Calculations on ordered In<sub>0.5</sub>Al<sub>0.5</sub>P<sub>0.5</sub>As<sub>0.5</sub> in Pmm2 ((001) biaxial strain, ε = +3%) with r2SCAN yield a calculated minimum direct energy gap of 1.487 eV.
Calculations on BiSbGeO<sub>5</sub> in Cm ([001] axis strained by +2.4%, remaining dimensions unchanged) with r2SCAN0 yield a calculated minimum direct energy gap of 4.763 eV, an E<sub>strained</sub> − E<sub>unstrained</sub> of 3.291 meV/atom and a σ<sub>uniaxial</sub> (tensile > 0) of 2.947 GPa.
Calculations on PbCO<sub>2</sub>Cl in C2/m ((010) biaxial strain, ε = +1%) with SOGGA yield a calculated minimum direct energy gap of 2.999 eV.
With HSE06, we obtain for FeSeS in Pmn21 (+2.25% shear strain between [010] and [001]) a calculated minimum direct energy gap of 2.478 eV.
Calculations on GaAl2SbAs2 in Imm2 with SCAN yield a calculated minimum direct energy gap of 1.318 eV.
Calculations on ordered Hf<sub>0.5</sub>Zr<sub>0.5</sub>O<sub>2</sub> in Cmmm (at a pressure of 3 GPa) with PBEsol yield a calculated minimum direct energy gap of 3.662 eV.
Calculations on SrPtO3 in P63mc with DD-PBE0 yield a calculated minimum direct energy gap of 4.426 eV.
Calculations on Ge3Si2C3 in Fmm2 with vdW-DF2 yield a calculated minimum direct energy gap of 0.755 eV.
With r2SCAN+D4, we obtain for AgZn2GaSe4 in I-42m (+2.4% uniaxial strain along [110], other dimensions held) a calculated minimum direct energy gap of 1.216 eV.
Calculations on SnBrI in C2/m with HSE06 yield a calculated minimum direct energy gap of 2.566 eV.
With HSE06, we obtain for ordered Sn<sub>0.5</sub>Ge<sub>0.5</sub> in F-43m (biaxially strained by +4.5% in the (001) plane, cell otherwise fixed) (remark: doubtful) a calculated minimum direct energy gap of 0.301 eV.
Calculations on vanadyl arsenate in P4/nmm with MN12-SX yield a calculated minimum direct energy gap of 4.095 eV.